Calculated properties

Task: estimate the PBEsol result for Ru₃VO₈ in C2/m, no. 12 (under 5 GPa).
Answer: density of states N(E) averaged over approximately EF ± 0.4 eV 0.601 states/eV per atom